Q: What does r2SCAN ΔSCF on r2SCAN+rVV10 geometries give for an O atom (bonded to C, and to Zr of the surface; O-C 1.16 Å, O-surface Zr 2.49 Å; one of 2 alike) of intact adsorbed dicobalt hexacarbonyl tert-butylacetylene on bare, unpassivated (-111) surface of the monoclinic polymorph of ZrO2 (coverage 0.75 per nm²) (remark: not checked against measurements; at best metastable, as a reacted form is lower; less sure, as electrons probably drifted into a level that the hole pulls down)?
A: The core-level O 1s binding-energy shift (relative to O bonded to C in gaseous CCTBA) is -1.22 eV and the final-state (screening) part of the O 1s shift (relative to O bonded to C in gaseous CCTBA) is -1.19 eV.

Q: What does PBEsol ΔSCF on r2SCAN+rVV10 geometries give for an O atom (bonded to H and C, and to In of the surface; donating an H bond to O) of intact adsorbed iPrOH on bare bixbyite In2O3(111) (coverage 0.56 per nm²) (remark: not checked against measurements)?
A: The O 1s CLS relative to the O bonded to H and C in gas-phase isopropanol (iPrOH) is -0.65 eV.

Task: estimate the PBEsol ΔSCF on HSE06 geometries result for an O atom (bonded to 3 Hf at 2.02 to 2.07 Å; 2.3 Å from the defect's centre; 6.0 Å into the monoclinic HfO2 from the interface) at interstitial H (charge -1; 4.5 Å into the monoclinic HfO2 from the interface) in a stack of monoclinic HfO2(001) on amorphous SiO2 (remark: atoms' shifts narrowly missed their lab check; one small model of the interface).
Answer: O 1s XPS peak shift on the binding-energy scale, measured from the mean position inside the defect-free monoclinic-phase HfO2 -0.38 eV, initial-state term of ΔE_B(O 1s) relative to the mean E_B inside defect-free monoclinic HfO2 -0.41 eV and final-state component of the O 1s CLS vs. the mean line in the interior of pristine m-HfO2 0.03 eV

Task: estimate the LAK ΔSCF on r2SCAN geometries result for an O atom (neighbours Zn at 1.98 Å (which has 5 O), In at 2.06 Å (5 O), In at 2.18 Å (5 O); 3.78 Å from the defect) at an O vacancy with one H 4.4 Å away (charge -1; as H on metal; the missing O was bonded to 3 In; the metals nearest to the vacant site are In at 1.5 Å, In at 2.2 Å, Ga at 2.5 Å, In at 2.7 Å and In at 3.5 Å) in amorphous In-Ga-Zn oxide (In:Ga:Zn = 3:1:2) (remark: not checked against measurements; a learned potential made the glass; it may ionize in a larger cell; metals trap two of the electrons, and in HSE06 such forms are almost never as stable as charge +1; includes a lasting rearrangement of the glass; without the cell's charged background, about 0.2 eV higher per unit of positive charge).
Answer: oxygen 1s core-level binding energy minus its mean value in the film without defects -0.92 eV

Q: What does HSE06 ΔSCF give for an O atom (bonded to 2 Si at 1.60 to 1.69 Å with an angle of 115°; 2.3 Å from the defect's centre; 2.8 Å into the amorphous SiO2 from the interface at the Si face (0001) of 4H-SiC) at interstitial H (charge -1; 3.1 Å into the amorphous SiO2 from the interface at the Si face (0001) of 4H-SiC) in a stack of N-incorporated SiO2 on the polar surfaces of 4H-SiC (remark: atoms' shifts narrowly missed their lab check; one small model of the interface)?
A: The change in the same atom's O 1s binding energy on introducing the defect is -1.93 eV.

Q: What does HSE06 ΔSCF on r2SCAN geometries give for an O atom (neighbours Zn at 2.02 Å (which has 4 O), Ga at 2.07 Å (5 O), Zn at 2.10 Å (4 O), In at 2.21 Å (5 O); 3.83 Å from the defect) at an O vacancy (charge +2; the missing O was bonded to 4 Zn; nearest metals Zn at 2.0 Å, Zn at 2.1 Å, Zn at 2.1 Å, Zn at 2.3 Å and Ga at 3.3 Å) in amorphous multicomponent oxide with In, Ga and Zn cations in a mole ratio of 5:1:6 (remark: not checked against measurements; a learned potential made the glass; without the cell's charged background, about 0.2 eV higher per unit of positive charge)?
A: The oxygen 1s core-level binding energy minus its mean value in the film without defects is 0.17 eV.

Task: estimate the PBEsol ΔSCF on r2SCAN+rVV10 geometries result for an O atom (bonded to H and C, and to La of the surface; donating an H bond to O) of intact adsorbed acetylacetone (enol) on clean h-La2O3(0001) surface (coverage 0.83 per nm²) (remark: not checked against measurements; at best metastable, as a reacted form is lower; a little less sure, as it converged slowly).
Answer: O 1s CLS relative to the O bonded to H and C in gas-phase acetylacetone (Hacac) -1.99 eV

Q: What does LAK ΔSCF on r2SCAN geometries give for an O atom (neighbours In at 2.04 Å (which has 5 O), In at 2.06 Å (6 O), In at 2.10 Å (5 O); 2.69 Å from the defect) at an O vacancy (charge 0; the missing O was bonded to 3 In and 1 Ga; nearest metals In at 1.7 Å, Ga at 1.8 Å, In at 2.2 Å, In at 2.6 Å and Ga at 3.0 Å) in amorphous indium-gallium oxide (1:1 In:Ga) (remark: not checked against measurements; a learned potential made the glass)?
A: The oxygen 1s core-level binding energy minus its mean value in the film without defects is -0.63 eV.

Task: estimate the PBEsol ΔSCF on HSE06 geometries result for an O atom (bonded to 1 C at 1.24 Å and 1 In at 2.28 Å with an angle of 128°; bonded to the added C; 1.5 Å into the amorphous InGaZn4O7 from the interface) at C on O's site with added H (charge +7; 2.8 Å into the amorphous InGaZn4O7 from the interface) in a stack of amorphous Al2O3 on amorphous InGaZn4O7 (remark: atoms' shifts narrowly missed their lab check; one small model of the interface; includes a wider rearrangement of the stack; an unsure alignment; atoms move off their sites).
Answer: change in the same atom's O 1s binding energy on introducing the defect 2.12 eV, initial-state component of the O 1s CLS vs. the same atom in the defect-free cell 2.07 eV and O 1s chemical shift due to final-state effects, relative to the same atom in the defect-free system 0.05 eV

Task: estimate the PBEsol ΔSCF on HSE06 geometries result for an O atom (bonded to 3 Hf at 2.06 to 2.12 Å; 1.5 Å from the defect's centre; 5.9 Å into the amorphous HfO2 from the other interface) at interstitial H (charge +1; 4.7 Å into the amorphous HfO2 from the interface) in a stack of amorphous HfO2 on amorphous Al2O3 (remark: atoms' shifts narrowly missed their lab check; one small model of the interface).
Answer: change in the same atom's O 1s binding energy on introducing the defect 0.44 eV, initial-state component of the O 1s CLS vs. the same atom in the defect-free cell 0.40 eV and O 1s chemical shift due to final-state effects, relative to the same atom in the defect-free system 0.04 eV

Q: What does r2SCAN ΔSCF give for an O atom (neighbours Ga at 1.85 Å (which has 5 O), Zn at 1.88 Å (4 O), Zn at 1.95 Å (4 O)) in amorphous Ga-Zn oxide (Ga:Zn = 2:1) (defect-free, quenched sample 7) (remark: not checked against measurements; a learned potential made the glass)?
A: The oxygen 1s core-level binding energy minus its mean value in the film without defects is -0.82 eV.

Task: estimate the HSE06 ΔSCF result for an O atom (bonded to 2 Al at 1.70 to 1.72 Å with an angle of 119°; 2.4 Å from the defect's centre; 5.2 Å into the amorphous Al2O3 from the interface at the Ga face (0001) of Al0.25Ga0.75N) at interstitial H (charge -1; 3.4 Å into the amorphous Al2O3 from the interface at the Ga face (0001) of Al0.25Ga0.75N) in a stack of Al2O3 on Al0.25Ga0.75N(0001) (remark: atoms' shifts narrowly missed their lab check; one small model of the interface; the glass has partly ordered).
Answer: change in the same atom's O 1s binding energy on introducing the defect -0.35 eV

Q: What does PBEsol ΔSCF on HSE06+D3(BJ) geometries give for an O atom (bonded to 4 Hf at 2.09 to 2.69 Å; 2.7 Å from the defect's centre; 3.4 Å into the amorphous HfO2 from the interface) at an O dangling bond (backed by one Hf) (charge -1; 2.0 Å into the amorphous HfO2 from the interface) in a stack of HfO2 (amorphous) on WS2 (monolayer) (remark: atoms' shifts narrowly missed their lab check; one small model of the interface)?
A: The ΔE_B(O 1s) referenced to the average line position inside the a-HfO2 layer without the defect is -0.53 eV, the initial-state O 1s CLS vs. the mean line of the defect-free a-HfO2 interior is -0.44 eV and the total minus initial-state O 1s BE shift, both measured from the mean line inside the amorphous HfO2 with the defect absent is -0.09 eV.

Q: What does PBEsol ΔSCF on HSE06 geometries give for an O atom (bonded to 1 Al at 1.81 Å and 2 Ga at 1.91 Å; 1.9 Å from the defect's centre; 0.3 Å into the amorphous Al2O3 from the interface) at a Ga dangling bond (backed by two As and one O) (charge 0; spin moment 1 μB; 0.5 Å into the GaAs from the interface) in a stack of Al2O3/Ga-terminated GaAs(001) (remark: atoms' shifts narrowly missed their lab check; one small model of the interface; the mean of any spin-split line)?
A: The change in the same atom's O 1s binding energy on introducing the defect is -0.19 eV.

Q: What does HSE06 ΔSCF on r2SCAN geometries give for a hydroxyl's O at interstitial H (charge +1) in amorphous multicomponent oxide with In, Ga and Zn cations in a mole ratio of 2:1:2 (remark: a learned potential made the glass; without the cell's charged background, about 0.2 eV higher per unit of positive charge; some sites aren't minima in HSE06; some sites include a lasting rearrangement of the glass)?
A: The relative O 1s binding energy (O mean in the defect-free film set to zero), mean across the 4 sites with 1 In + 1 Zn coordination is 1.29 eV and the relative O 1s binding energy (O mean in the defect-free film set to zero), mean across the 4 sites with 1 In + 2 Zn coordination is 1.89 eV.

Q: What does r2SCAN ΔSCF on HSE06 geometries give for an O atom (bonded to 3 Zr at 2.04 to 2.09 Å; 2.3 Å from the defect's centre; 4.2 Å into the amorphous ZrO2 from the interface) at interstitial H (charge -1; 2.0 Å into the amorphous ZrO2 from the interface) in a stack of amorphous Al2O3 with an amorphous ZrO2 overlayer (remark: atoms' shifts narrowly missed their lab check; one small model of the interface)?
A: The ΔE_B(O 1s) referenced to the average line position inside the a-ZrO2 layer without the defect is -0.53 eV.